Simulation summary

Crystal & Symmetry & System & Theory & Remark & ΔHf [eV per atom] & observed \\
\hline
La3ZnO4 & P-43m & - & r²SCAN & - & -2.64 & - \\
Co4Cu5Si3 & P-43m & - & r²SCAN & doubtful: it includes the strain energy of another functional's geometry & 0.28 & - \\
HfSiSn2O8 & Immm & - & AM05 & doubtful: it includes the strain energy of another functional's geometry & -2.23 & - \\
LiI & Fm-3m & - & PET-OMAD-S (machine-learned potential) & - & -1.34 & formation enthalpy = -271 kJ/mol, or -1.4 eV/atom (cubic) \\
W2Mo2Se6TeS & P3m1 & - & PET-OMAD-S+D3(BJ) (machine-learned potential) & - & -0.61 & - \\
Sn2Si5Ge & P3m1 & - & r²SCAN & - & 0.14 & - \\
Sn3SSeTe & P3m1 & - & optB86b-vdW & doubtful: it includes the strain energy of another functional's geometry & -0.45 & - \\
NiCuSb2 & P-3m1 & - & LDA & doubtful: it includes the strain energy of another functional's geometry & -0.17 & - \\
GeTe & P4/nmm & - & r²SCAN & doubtful: it includes the strain energy of another functional's geometry & 0.01 & GeTe (R3m): formation enthalpy = -32.64 kJ/mol (298 K) \\
Ga2TaNbO8 & I-42d & - & r²SCAN & - & -2.55 & - \\
InSbTe3 & R3m & 2D sheet, 1L & revPBE+D3(BJ) & doubtful: it includes the strain energy of another functional's geometry & -0.05 & - \\
CrGaS2Br2 & Pmm2 & - & PBE & doubtful: it includes the strain energy of another functional's geometry & -0.81 & - \\
Sn2GeSi7C2 & Cm & - & r²SCAN & - & 0.35 & - \\
SnPtSe4 & - & sheet & WC & doubtful: it includes the strain energy of another functional's geometry & -0.35 & - \\
ScBiSb2Te6 & Cm & - & LDA & doubtful: it includes the strain energy of another functional's geometry & -0.36 & - \\
CsKAg2O2 & Immm & - & PBEsol & - & -0.77 & - \\
SnGeSi6O16 & C2/m & - & r²SCAN & doubtful: it includes the strain energy of another functional's geometry & -2.58 & - \\
BiTeCl & P63mc & sheet, 1 layer & LDA & doubtful: it includes the strain energy of another functional's geometry & -0.58 & - \\
α-PbO2-type TiO2 & - & - & LDA & - & -3.46 & TiO2 (rutile, P42/mnm): formation enthalpy = -945 kJ/mol (298 K) \\
In2Ga4PSb5 & Pm & - & PBE & - & -0.15 & - \\
BN & P-6m2 & - & revPBE & doubtful: it includes the strain energy of another functional's geometry & -1.16 & BN (phase not stated): formation enthalpy = -254 kJ/mol (298 K) \\
ZrTiN & Pmn21 & - & LDA & - & -1.59 & - \\
In3Ga3Sb2As4 & Cm & - & optB88-vdW & doubtful: it includes the strain energy of another functional's geometry & -0.17 & - \\
WMo3Te7S & Pm & - & LDA & doubtful: it includes the strain energy of another functional's geometry & -0.25 & - \\
TiNb2Co4Al5 & Pm & - & PBEsol & - & -0.30 & - \\
WGeSi & I4mm & - & PBE & - & -0.03 & - \\
Ga5PAs4 & R3m & - & PBEsol & - & -0.33 & - \\
Li2SnN2 & P-3m1 & - & PBEsol & - & -0.38 & - \\
Na14Mn2O9 & P-3 & - & PBEsol & - & -1.25 & - \\
Ta3Nb2 & C2/m & - & r²SCAN+rVV10 & doubtful: it includes the strain energy of another functional's geometry & 0.04 & - \\
TaNbW2S8 & P1 & - & optB88-vdW & - & -1.20 & - \\
Pb2SnSeTe2 & P-3m1 & - & PET-OMat-S (machine-learned potential) & - & -0.42 & - \\